Calculated properties

Ba3Y2O6 [I4/mmm] / r2SCAN / shear modulus μ: 37 GPa / elastic modulus: 99 GPa
Zn3TiSn2N6 [Pmc21] / r2SCAN / shear modulus μ: 67 GPa / elastic modulus: 177 GPa
NbGeAs [P4/nmm] / r2SCAN / shear modulus μ: 92 GPa / elastic modulus: 229 GPa
trigonal Re3CN [P-3m1] / r2SCAN / shear modulus μ: 229 GPa / elastic modulus: 578 GPa
monoclinic MgSi [P21/m] / r2SCAN / shear modulus μ: 36 GPa / elastic modulus: 92 GPa
trigonal MgAs2Cl2 [P-3m1] / r²SCAN+rVV10 / shear modulus μ: 16 GPa / elastic modulus: 40 GPa
SbNOF6 [P-1] / r²SCAN+rVV10 / shear modulus μ: 11 GPa / elastic modulus: 29 GPa
monoclinic PbTi2SnW2O12 [Pc] / r2SCAN / shear modulus μ: 61 GPa / elastic modulus: 156 GPa
orthorhombic ScSI [Pmmn] / r2SCAN / shear modulus μ: 13 GPa / elastic modulus: 32 GPa
tetragonal Co3BeSi4 [I-4m2] / PBEsol / shear modulus μ: 86 GPa / elastic modulus: 226 GPa
orthorhombic WRe8C [Pmn21] / r2SCAN / shear modulus μ: 179 GPa / elastic modulus: 465 GPa
monoclinic Bi5Pd2Ge3Sb5O30 [C2] / r²SCAN+rVV10 / shear modulus μ: 71 GPa / elastic modulus: 185 GPa
rhombohedral Mo2TcC [R-3m] / r2SCAN / shear modulus μ: 122 GPa / elastic modulus: 322 GPa
tetragonal HgGeSb2 [I-42d] / r²SCAN+rVV10 / shear modulus μ: 24 GPa / elastic modulus: 61 GPa
orthorhombic Mg2AsP [P212121] / r2SCAN / shear modulus μ: 30 GPa / elastic modulus: 76 GPa
hexagonal ScV3B8 [P6/mmm] / r2SCAN / shear modulus μ: 253 GPa / elastic modulus: 576 GPa
cubic Y3InBi4 [Pm-3m] / r2SCAN / shear modulus μ: 25 GPa / elastic modulus: 65 GPa
hexagonal Tb3Al [P63/mmc] / r2SCAN / shear modulus μ: 32 GPa / elastic modulus: 79 GPa
cubic YMg3Pd4GeSb3 [P-43m] / r²SCAN+rVV10 / shear modulus μ: 33 GPa / elastic modulus: 89 GPa
trigonal Au2Cd3 [P-3m1] / r²SCAN+rVV10 / shear modulus μ: 18 GPa / elastic modulus: 52 GPa
rhombohedral Zr2Nb3C4O [R-3m] / r2SCAN / shear modulus μ: 164 GPa / elastic modulus: 405 GPa
orthorhombic Hf3RhO [Cmcm] / PBEsol / shear modulus μ: 85 GPa / elastic modulus: 221 GPa
cubic Lu3HfN4 [Pm-3m] / r2SCAN / shear modulus μ: 170 GPa / elastic modulus: 403 GPa
Ba3SrGa3Al3O12Te [R3] / r2SCAN / shear modulus μ: 34 GPa / elastic modulus: 90 GPa